According to DFT-r2SCAN, Sc2BiP in P63/mmc has a surface energy of the most stable facet and termination of 0.82 J/m^2 and a work function of the most stable termination of the lowest-energy surface of 4.51 eV. At the DFT-r2SCAN level, Sc5S7 in #12 shows a shear modulus of elasticity of 47 GPa and a modulus of elasticity in tension of 121 GPa. According to r²SCAN+rVV10, XeTe2O2F10 in #14 has a lattice energy (E_latt) of 114.3 kJ mol⁻¹. At the DFT-HSE06 level, HgZn7In8P8S8 in P1 shows a calculated band gap of 1.56 eV. According to r²SCAN, from the Fermi surface, LuRh7 in #225 has a mean plasma energy ħω_p of 6.74 eV. According to r²SCAN, against HSE06's band edges, a Ni-for-Cu substitution (Ni(Cu)) in DyCuOSe in #129 (remark: 4f levels left out) has a donor depth below E_c of 1.68 eV, an energy separation between the deepest defect level and the nearest band edge of 0.95 eV and a dopant acceptor ionization energy E_A − E_V of 1.45 eV. At the DFT-r2SCAN level, the (001) facet of LiLaPd2 in #59 shows a specific surface energy of 0.80 J/m^2. At the DFT-r2SCAN level, a neutral Mg vacancy in MgIn2Te4 in I-4 (Mg-rich) shows a formation energy of 3.69 eV. According to HSE06 with spin-orbit coupling where it matters, over all directions, Mg2ZnO3 in #36 has an electron band mass of 0.35 m0. According to r²SCAN+rVV10, the (001) facet of MnAsS3 in #12 has an IP of 6.10 eV. According to r²SCAN+rVV10, Cs3Mn2Br7 in #139 has a maximum on-site magnetic moment of 4.44 Bohr magnetons, a saturation magnetization of 0.00 T and an energy advantage of parallel spin alignment over the best alternative arrangement of -49 meV per magnetic atom. At the DFT-HSE06 level, CuHgInTe3 in #20 shows a calculated band gap of 0.60 eV. According to HSE06, as a correction to r²SCAN+rVV10, the (001) facet of Ag2HgSiSe4 in #82 (remark: from the mean of two faces 0.9 eV apart; a learned potential puts a cut that couldn't be used 0.13 J/m² lower) has a HSE06 ionization potential of 5.31 eV and an EA (HSE06, most stable surface) of 3.88 eV. As measured, Cu2SiSe3 (Cc) has a density of 5.237 g/cm³ (β, monoclinic, X-ray density). At the DFT-r2SCAN level, Cu2SiSe3 in Cc shows a density of 5.25 g/cm³ and an E_coh of 3.69 eV/atom. According to DFT-r2SCAN, AuSiP in #160 has a minimum swap energy ΔE_swap over pairs of unlike atoms of 2.77 eV. According to r²SCAN+rVV10, the (112) facet of KSCN in #57 has a specific surface energy of 0.24 J/m^2. At the DFT-r2SCAN level, Nb3W5 in R-3m shows a V/N of 16.5 A^3/atom. According to DFT-r2SCAN, Ba5SrO6 in C2/m has a formation energy from the elements of -2.79 eV/atom. Experiment gives the (211) surface of Ta (Im-3m) a work function of 4.352 eV (bcc, single crystal, (211) face). At the DFT-r2SCAN level, the (211) surface of Ta in Im-3m shows an electron work function of 3.94 eV. At the DFT-r2SCAN level, SrLaInO4 in #26 shows a formation energy from the elements of -2.81 eV/atom. At the DFT-r2SCAN level, Hg2GeTe4 in #82 shows a formation energy from the elements of -0.15 eV/atom. In experiments on Au5Sn (R32), the formation enthalpy is -34.8 kJ/mol (ζ′, hcp). At the DFT-r2SCAN level, Au5Sn in R32 shows a formation energy from the elements of -0.01 eV/atom. At the r²SCAN+rVV10 level, Bi4As2Se3 in P-3m1 shows a crystal elongation from the Wulff construction of 1, a flatness of the Wulff polyhedron of 3.06, a proportion of the equilibrium particle surface occupied by the dominant facet type of 60 %, an average surface energy γ_avg of the Wulff particle of 0.31 J/m^2, a formation energy ΔE_f for a 5 nm crystallite of -0.148 eV/atom and a Wulff shape sphericity Ψ of 0.746. At the DFT-r2SCAN level, the (01-15) facet of Ti3Ir3Al2 in #160 shows a specific surface energy of 2.34 J/m^2.